Calculations on cubic Zn6HfO8 (Fm-3m) with LDA (remark: doubtful: it includes the strain energy of another functional's geometry) yield a ΔEf of -1.9 eV atom⁻¹.

Calculations on SrAg2O2 (P-3m1) with PBEsol yield a ΔEf of -1.0 eV atom⁻¹.

Calculations on Ti2CuAl (Pmmm) with RPA@r²SCAN yield a ΔEf of -0.2 eV atom⁻¹.

Calculations on cubic LiSrZrAu (F-43m) with r2SCAN yield a ΔEf of 0.0 eV atom⁻¹.

Calculations on trigonal Sn3S5Te (P31m) with r²SCAN+rVV10 yield a ΔEf of -0.5 eV atom⁻¹.

With PET-OMat-S (machine-learned potential), we obtain for In2Al3P4As (R3m) a ΔEf of -0.4 eV atom⁻¹.

Calculations on MnAg2AuS4 (I-42m) with HSE06 yield a ΔEf of -0.1 eV atom⁻¹.

Calculations on trigonal CdZn2S2Se (P3m1) with r2SCAN yield a ΔEf of -0.9 eV atom⁻¹.